Simulation summary

Compound  Symmetry  System  Functional  Bulk modulus [GPa]  experiment
NbAu2  P6/mmm  at 3 GPa  MACE-MPA-0 (machine-learned potential)  219  -
PdAl2  Fm-3m  -  PET-OMAD-S (machine-learned potential)  122  -
rhombohedral NiCo3Mn  R3m, rhombohedral  -  PET-OMat-S (machine-learned potential)  139  -
tetragonal PbTiBa2O6  P4/mmm, tetragonal  -  MACE-MPA-0+D3(BJ) (machine-learned potential)  139  -
rhombohedral Ni2PtCo2  R3m, rhombohedral  -  EAM (force field)  180  -
Ta3WSi4C8  I-4m2  -  PET-OMAD-S (machine-learned potential)  210  -
rhombohedral Al2PSb  R3m, rhombohedral  -  PET-OMat-S (machine-learned potential)  59  -
rutile-type silicon(IV) oxide  -  -  rigid-ion Morse (force field)  297  bulk modulus = 300 GPa (stishovite (rutile), piston displacement)
cubic cupric selenide  F-43m, cubic  -  LDA  87  -
hexagonal PdNi3  P-6m2, hexagonal  -  EAM (force field)  141  -
trigonal CSi5  P3m1, trigonal  -  GFN1-xTB (tight binding)  92  -
monoclinic Sn3MgO4  Cm, monoclinic  -  r2SCAN+rVV10  42  -
hexagonal ZrCu2MgO4  P-6m2, hexagonal  -  rigid-ion Morse (force field)  143  -
orthorhombic TlAgTe  Pnma, orthorhombic  -  MACE-MPA-0 (machine-learned potential)  31  -
rhombohedral AlGaIn3N5  R3m, rhombohedral  -  PET-OMat-S (machine-learned potential)  136  -
GaIn2N3  P3m1  -  PBE  132  -